{"formula": "hcp ruthenium (0001) surface beneath a thin melt-quenched layer of TiN", "case": "film areal density 43×10¹⁴ cm⁻², averaged over 2 structural models, A = 101 Å²", "xc": "r2SCAN meta-GGA", "remark": "a learned potential made the layer", "mean interatomic distance of bonded Ru–N pairs linking added atoms and substrate [angstrom]": 2.17, "mean interatomic distance of bonded Ru–Ti pairs linking added atoms and substrate [angstrom]": 2.90}